formula & space group & case & theory & remark & result \\
\hline
CdZn3SeTe3 & R3m, no. 160 & I_Te (site 3 of 3), 1 out of 12 & r2SCAN-L & doubtful: it includes the strain energy of another functional's geometry & substitution energy E_sub 1.3 eV \\
LaAu2In(10-10) surface & P6_3/mmc, no. 194 & 12.5 Å slab & MACE-MPA-0 (machine-learned potential) & - & γ_surf 1.0 J m⁻² \\
Ti2CSi MAX phase & - & - & DFT (LDA) & - & density of states N(E) averaged over approximately EF ± 0.4 eV 0.393 states/eV per atom \\
InGa3Al2N6 & P2, no. 3 & Va_N^0 (next to 1 Al, 2 Ga and 1 In), 24-atom host supercell & DFT-HSE06 & doubtful & total magnetization of the cell 0.500 μB; highest spin magnetic moment among all atomic sites 0.116 μB \\